Simulation summary

Within r2SCAN, a neutral N interstitial in Nb2Ru (space group I4/mmm) (27-atom cell, Ru-rich) is found to have an E_form of -1.3 eV.
Within r2SCAN, a neutral O interstitial defect (O_{i}) in tetragonal Ag15InSn4 (space group P4/mmm, no. 123) (40-atom cell, chemical potentials of the pure elements) (remark: doubtful) is found to have an E_form of -0.5 eV.
Within PET-OMat-S (machine-learned potential), the neutral Se vacancy (V_{Se}) (next to 3 Ca, 2 Ge and 1 Sn) in monoclinic ordered CaSn0.5Ge0.5Se2 (space group P2/m, no. 10) (32-atom cell, chemical potentials of the pure elements) is found to have an E_form of 2.9 eV.
A neutral Ga vacancy in InGa6AlN8 (space group F-43m) (32-atom cell, from the pure elements) was studied in MACE-MPA-0 (machine-learned potential), where its E_form equals 6.6 eV.
A neutral Pd vacancy (site 4 of 4) in HfPd9Bi2 (space group P4/mmm) (24-atom cell, from the pure elements) was studied in r2SCAN, where its E_form equals 1.5 eV.
Within PBEsol, the neutral Ni vacancy (V_{Ni}) (next to 8 Ni and 4 Sb) in tetragonal InNi6Sb (space group P4/mmm, no. 123) (32-atom cell, chemical potentials of the pure elements) is found to have an E_form of 0.9 eV.
Within HSE06, a neutral Y interstitial in Y4AuAl3 (space group P4/mmm) (32-atom cell, from the pure elements) (remark: doubtful: it includes the strain energy of another functional's geometry) is found to have an E_form of 2.9 eV.
A neutral P-on-Al antisite defect (P_{Al}) (site 4 of 4) in monoclinic Al4In2P5Sb (space group Cm, no. 8) (36-atom cell, chemical potentials of the pure elements) was studied in HSE06 (remark: doubtful: it includes the strain energy of another functional's geometry), where its E_form equals 3.3 eV.
Within r²SCAN+rVV10, the neutral Sb vacancy (V_{Sb}) (site 1 of 4) in monoclinic ordered GeSb2S0.5Te3.5 (space group Pm, no. 6) (28-atom cell, chemical potentials of the pure elements) (remark: doubtful: the cells may differ in a second way, such as a distortion that only some of them made, so their differences needn't come from the stated change) is found to have an E_form of 1.1 eV.
The neutral Zn vacancy (V_{Zn}) in tetragonal HfPtRhZn (space group I-4m2, no. 119) (32-atom cell, chemical potentials of the pure elements) was studied in PBEsol, where its E_form equals 2.0 eV.
The neutral Al vacancy (V_{Al}) in tetragonal Al2HfSc9 (space group P4/mmm, no. 123) (24-atom cell, chemical potentials of the pure elements) was studied in PBEsol, where its E_form equals 3.4 eV.
Within LDA, a neutral native Ba interstitial (Ba_{i}) in orthorhombic BaO6PbSn2 (space group Pmm2, no. 25) (40-atom cell, chemical potentials of the pure elements) (remark: doubtful: it includes the strain energy of another functional's geometry) is found to have an E_form of 3.1 eV.
A neutral native Pt interstitial (Pt_{i}) in tetragonal AgPtSr4 (space group P4/mmm, no. 123) (24-atom cell, chemical potentials of the pure elements) was studied in r²SCAN+SOC (remark: doubtful: it includes the strain energy of another functional's geometry), where its E_form equals -1.9 eV.
A neutral Pd vacancy (site 2 of 2) in Ca5Pd2Ge (space group Fmmm) (32-atom cell, from the pure elements) was studied in r²SCAN+SOC (remark: doubtful: it includes the strain energy of another functional's geometry), where its E_form equals 1.8 eV.
The neutral As vacancy (V_{As}) in tetragonal As2CuIn3Se2 (space group P-4m2, no. 115) (32-atom cell, chemical potentials of the pure elements) was studied in SG4, where its E_form equals 2.1 eV.
Within r²SCAN+D3(BJ)-ATM, a neutral S vacancy (next to 4 Cd) in MgCd5S2Se4 (space group R3) (24-atom cell, from the pure elements) is found to have an E_form of 3.3 eV.
Within r²SCAN+D3(BJ), the neutral Ti vacancy (V_{Ti}) in orthorhombic Al3TaTi2 (space group Cmmm, no. 65) (36-atom cell, chemical potentials of the pure elements) (remark: doubtful: it includes the strain energy of another functional's geometry) is found to have an E_form of 2.7 eV.
Within mBEEF, a neutral Si-on-Mo antisite defect (Si_{Mo}) in tetragonal ordered W0.5Mo0.5GeSi (space group P4/mmm, no. 123) (24-atom cell, chemical potentials of the pure elements) (remark: doubtful: it includes the strain energy of another functional's geometry) is found to have an E_form of 4.9 eV.
Within PBEsol, a neutral La-on-Ag antisite defect (La_{Ag}) in monoclinic AgLa2Si (space group P21/m, no. 11) (32-atom cell, chemical potentials of the pure elements) is found to have an E_form of 0.6 eV.
A neutral Y-on-Te antisite defect (Y_{Te}) in tetragonal SnTe4Y5 (space group I4/m, no. 87) (30-atom cell, chemical potentials of the pure elements) was studied in WC (remark: doubtful: it includes the strain energy of another functional's geometry), where its E_form equals 5.2 eV.
Within PBEsol, the neutral Pd vacancy (V_{Pd}) (site 5 of 6) in tetragonal AuIn4Pd15 (space group P4/mmm, no. 123) (40-atom cell, chemical potentials of the pure elements) is found to have an E_form of 1.2 eV.
Within N12, the neutral O vacancy (V_{O}) (next to 2 Si) in monoclinic ordered Sn0.25Ge0.25Si0.5O2 (space group P2/m, no. 10) (48-atom cell, chemical potentials of the pure elements) (remark: doubtful: it includes the strain energy of another functional's geometry) is found to have an E_form of 4.0 eV.
A neutral Y-on-Fe antisite in Y3Fe4Si4 (space group I-43m) (33-atom cell, from the pure elements) was studied in HSE06 (remark: doubtful: it includes the strain energy of another functional's geometry), where its E_form equals 1.8 eV.
Within N12, a neutral As-on-Ir antisite defect (As_{Ir}) (site 2 of 3) in tetragonal As3CuIr4La2 (space group P-4m2, no. 115) (40-atom cell, chemical potentials of the pure elements) (remark: doubtful: it includes the strain energy of another functional's geometry) is found to have an E_form of 1.2 eV.